Q: What does r2SCAN+SOC give for Ti substituting for Hf in Be17Hf2 in R-3m (1 in 4)?
A: The substitution energy E_sub is 0.4 eV.